Calculated properties

Calculations on the H-transfer step from adsorbed CH3C(CH3)C(CH3)CH3 to the Ru(0001) surface, CH3C(CH3)C(CH3)CH3* → CH3C(CH2)C(CH3)CH3* + H* with rev-vdW-DF2 yield a C-H distance in the transition state (breaking bond) of 1.36 Å, a magnitude of the transition state's imaginary frequency (rigid slab) of 490 cm-1, a net Bader charge on the adsorbate in the transition state of -0.22 e and a zero-point correction to the forward barrier of -0.11 eV.

Calculations on the reaction Ru(CO)3(tmm·H)* + H2 → RuH(CO)3* + tmm·H2 on amorphous SiO2 surface with 4.1 OH groups per nm² after Ru(tmm)(CO)3 reacts with O-H* to form O-Ru(CO)3(tmm·H)* (supercell area of 1.45 nm²) with rev-vdW-DF2//r2SCAN+rVV10 (remark: not checked against measurements; one patch of a glass that a learned potential made; the slab has a lower form) yield an activation barrier (from the adsorbed state) of 1.20 eV, a transition-state energy (relative to the separated reactants) of 1.11 eV, a reaction energy (from the separated reactants to the adsorbed products) of 0.40 eV, a reaction energy (from the separated reactants to the separated products) of 0.86 eV, a reaction energy (from the separated reactants to the separated products, with the surface annealed) of 0.35 eV and a desorption energy of the gaseous product of 0.46 eV.

Calculations on an O atom (bonded to 3 In; 1.79 Å from the defect) at interstitial H (charge +1; as a hydroxyl; nearest metals Ga at 2.3 Å, In at 2.8 Å, In at 2.9 Å, In at 3.2 Å and In at 3.3 Å) in underdense amorphous InGaZnO4 of density 5.53 g/cm³ with LAK on r2SCAN geometries (remark: such values missed their lab check; a learned potential made the glass) yield a quadrupole coupling C_Q of ¹⁷O of -3.30 MHz.

With rev-vdW-DF2//r2SCAN+rVV10, we obtain for CH2 adsorbed on fluorinated monoclinic HfO2(-111), with 18.3 F per nm² (coverage 0.76 per nm², intact) (remark: not checked against measurements; the surface is metastable, as it has a lower form; a bond of the surface opens) an adsorption energy (negative if bound) of -2.17 eV.

Calculations on the etch step Cl2(g) → Cl (on a further H) + Cl (on the site's own Si and its neighbour Si), with the surface's Si-Si (the named bond) and Si-H parted, which frees HCl (the first reaction of Cl2 near the Si-Si chain bond of (*Si)(*SiH)SiCl2; once the site has reacted with 1 HCl) on H-terminated Si(110) (one H per surface Si atom) (in-plane cell area of 1.25 nm²) with r2SCAN+rVV10 (remark: its k-points omit Γ, so the gap may be too wide) yield a highest occupied level of the slab (before the step, relative to vacuum) of -5.55 eV and a lowest unoccupied level of the slab (before the step, relative to vacuum) of -3.52 eV.

With r2SCAN-D4//PBE0-D3(BJ), we obtain for the gas-phase reaction Pb(OMe)2 → PbH(OMe) + HCHO (remark: not checked against measurements) a reaction enthalpy at 298 K of 158.0 kJ/mol.